Computed values

[r2SCAN+U+rVV10] LiMnBr4 (P-1): calculated band gap = 0.73 eV
[r2SCAN+rVV10 shifted to the HSE06 gap] IrHCl4 (C2/c): index of refraction for b-polarized light (589 nm) = 1.95, refractive index n at 20° from [100] (λ = 589 nm) = 2.01, refractive index at 26° from [001] at a wavelength of 589 nm = 2.11
[r2SCAN meta-GGA] Sc3Au2Ga (P4/mmm): K_0 = 104 GPa
[r2SCAN meta-GGA] CaLaAg (P-62m): μ_0M = 0.099 T, spin polarization P at the Fermi energy = -21 %